First-principles data

crystal & symmetry & theory & calculated E$_{gap}$ [eV] \\
\hline
Pb$_{4}$SeS$_{3}$ & Cmmm & HSE06 & 0.71 \\
TlAlSe$_{2}$ & I4/mcm & GW (G₀W₀@r2SCAN) & 1.55 \\
Ba$_{2}$RhPtN & P4/mmm & HSE06 & 0.00 \\
Mn$_{3}$Cr$_{3}$V$_{2}$O$_{16}$ & P1 & HSE06 & 1.94 \\
Zr3Pd3Bi4 & I-43d & HSE06 & 0.77 \\
Mg$_{4}$ZnO$_{4}$(OH)$_{2}$ & P$\bar{3}$m1 & HSE06 & 5.21 \\
Pt$_{4}$Cu$_{5}$Al & P$\bar{1}$ & r2SCAN & 0.00 \\
CsLiPuBr$_{5}$ & C2/c & r2SCAN+U & 1.85 \\